DFT results

At the HSE06 on r2SCAN geometries level, a Zn atom (bonded to 4 O; 2.98 Å from the defect) at interstitial H (charge -1; as a hydroxyl; nearest metals Ga at 2.5 Å, Zn at 2.5 Å, In at 2.7 Å, Zn at 3.0 Å and In at 3.1 Å) in amorphous InGaZnO<sub>4</sub> with a low mass density of 5.24 g cm⁻³ (remark: such values missed their lab check; a learned potential made the glass; it may ionize in a larger cell; metals trap two of the electrons, and in HSE06 such forms are almost never as stable as charge +1; includes a lasting rearrangement of the glass) shows a ⁶⁷Zn NQCC (C_Q) of -21.5 MHz.
According to r²SCAN, a Zn atom (bonded to 4 O; 3.13 Å from the defect) at an O vacancy (charge +2; the missing O was bonded to 3 In; nearest metals In at 2.2 Å, In at 2.9 Å, In at 3.0 Å, Zn at 3.1 Å and Ga at 3.6 Å) in amorphous indium gallium zinc oxide with an atomic ratio of In:Ga:Zn = 2:1:2 (remark: such values missed their lab check; a learned potential made the glass) has a ⁶⁷Zn NQCC (C_Q) of -39.7 MHz and a quadrupolar asymmetry parameter η<sub>Q</sub> of 0.54.